First-principles data

Task: estimate the TASK result for a Si dangling bond (backed by three C) with added O near the interface of nitrided SiO2 on the polar faces of 4H-SiC (Si-face 4H-SiC(0001)/nitrided SiO₂ interface 1, 0.7 Å on the 4H-SiC side) (remark: one site in one model; one charge is only metastable; a lower structure may be missing; the passivant also bonds to other atoms; a nearby site is lower; a lower state of another sort isn't counted; the same calculation in HSE06 missed its lab check).
Answer: E_t − E_v (+1/0), 4H-SiC -1.25 eV and E_t − E_v (+1/-1), 4H-SiC -1.07 eV

Q: What does HSE06 give for the carbon interstitial (C_i) in the vicinity of the Al₂O₃–4H-SiC(0001) interface (4.4 Å into 4H-SiC from interface 1 (Si-face (0001), Al₂O₃/4H-SiC), 1 C + 2 Si bonds at q = +2, 1 C + 3 Si bonds at q = -2) (remark: one site in one model; this method missed its lab check)?
A: The E_t − E_v (+2/+1), 4H-SiC is 0.93 eV, the (+2/+1) level below E_C of 4H-SiC is 2.20 eV, the (+2/+1) charge transition level above the a-Al₂O₃ VBM is 2.46 eV, the trap level (+2/+1) below E_C of a-Al₂O₃ is 2.98 eV, the E_t − E_v (+1/0), 4H-SiC is 1.61 eV and the (+1/0) level below E_C of 4H-SiC is 1.52 eV.